DFT results

FrBaTaS4 (space group P21/m) | r2SCAN+rVV10 | main component Vzz of the EFG tensor at Ta -10.9 ×10²¹ V/m² | ηQ(Ta) 0.42 | abs(CQ) for Ta 833 MHz | frequency of the uppermost Ta NQR line 175 MHz
Os3Rb2O5Cl7 (space group C2/c) | hybrid DFT (HSE06) | theoretical band-gap energy 0.00 eV
Y4Pd3Cu (space group Pmm2) | DFT (r2SCAN) | K0 84 GPa
InPt7P2 (space group I4/mmm) | DFT (r2SCAN) | volume-specific absorption cross-section σ_abs/V of a small sphere in H₂O (400–700 nm) 15 μm²/μm³ | volume-specific absorption cross-section σ_abs/V of a small sphere in H₂O (700–1350 nm) 3.8 μm²/μm³
C12H12Br2CdN2O2 (space group P-1) | r2SCAN+rVV10 | hole band mass in a direction inclined at 2° to [100] 2.5 m_0 | hole effective mass along a direction 11° from [011] 9.8 m_0 | hole effective mass along a direction 21° from [01−1] 32 m_0
VP5O15 (space group P21/m) | r2SCAN+rVV10 | number of 3d electrons per vanadium atom in filled states 2.9 | EF-referenced center of mass of the occupied V 3d partial DOS -4.04 eV | number of 3p electrons per phosphorus atom in filled states 1.0 | EF-referenced center of mass of the occupied P 3p partial DOS -6.48 eV | number of 2p electrons per oxygen atom in filled states 4.8 | EF-referenced center of mass of the occupied O 2p partial DOS -4.09 eV
MoPt2-type Pt2W | DFT (r2SCAN) | position of the reflectivity dip 580 nm | R_min at the reflectivity dip 53 %
ZnNiYSi2 (space group I-4m2) | DFT (r2SCAN) | main component Vzz of the EFG tensor at Zn -1.21 ×10²¹ V/m² | ηQ(Zn) 0.00 | abs(CQ) for Zn 3.56 MHz | frequency of the uppermost Zn NQR line 1.07 MHz | main component Vzz of the EFG tensor at Si 1.40 ×10²¹ V/m² | ηQ(Si) 0.86